Simulation summary

Q: What does rev-vdW-DF2 give for substitutional Nb at the Al site 4.2 Å below the Al/Ru-terminated RuAl(110) surface?
A: The height h of Nb above the top atoms of the bare surface is -4.20 angstrom, the distance of Nb from the ideal lattice position is 0.01 angstrom, the minimum Nb–Ru interatomic distance is 2.62 angstrom, the minimum Nb–Al interatomic distance is 3.00 angstrom, the Bader net atomic charge Q(Nb) is 1.22 e and the largest atomic displacement in the host lattice is 0.08 angstrom.